Calculated properties

Calculations on AgGeF3 (P21/c) with r2SCAN+rVV10 yield an enthalpy of formation of -1.93 eV per atom.
With r2SCAN, we obtain for Pt₂MoTi (Pmma) an enthalpy of formation of -0.60 eV per atom.